{"compound": "interface model of monoclinic HfO2(001) on a-SiO2", "system": "Si atom (bonded to 3 O at 1.62 to 1.68 Å and 1 Si at 2.60 Å; 1.4 Å from the defect's centre; 3.2 Å into the amorphous SiO2 from the interface) at an O vacancy (charge 0; 3.4 Å into the amorphous SiO2 from the interface) in a stack", "method": "HSE06", "remark": "one small model of the interface", "IAO atomic charge of silicon in the electronic ground state [e]": 1.40}
{"compound": "SiO2/strained-Si0.75Ge0.25(001) (in-plane lattice constant of Si)", "system": "Si atom (bonded to 3 Si at 2.35 to 2.43 Å; 2.0 Å from the defect's centre; 6.6 Å into the Si0.75Ge0.25 from the interface) at a Ge vacancy (charge -1; spin moment 1 μB; 7.7 Å into the Si0.75Ge0.25 from the interface) in a stack", "method": "HSE06", "remark": "one small model of the interface; the alloy is an ordered stand-in", "IAO atomic charge of silicon in the electronic ground state [e]": -0.09}